First-principles data

crystal; theory; result
benitoite-type BaTiSi₃O₉(0001) with a rhombohedral InSe(0001) overlayer; r²SCAN+rVV10; "work of separation 0.269 J/m²; shortest distance across 2.98 Å; interface dipole -0.114 eV"
trigonal SiO₂(011̄1) with a cubic Li₂Se(110) overlayer; r²SCAN+rVV10; shortest distance across 1.79 Å
cubic BaSnO₃(100) with a monoclinic Li₃TaO₄(001) overlayer; r²SCAN+rVV10 with HSE06 band edges; "valence offset (film less substrate) -0.501 eV; conduction offset (film less substrate) 3.07 eV"
cubic BaSnO₃(110) with a tetragonal AlInAs₂(100) [zincblende (110)] overlayer, coincidence cell 2; r²SCAN+rVV10; "work of separation 1.87 J/m²; shortest distance across 1.80 Å; interface dipole 0.990 eV"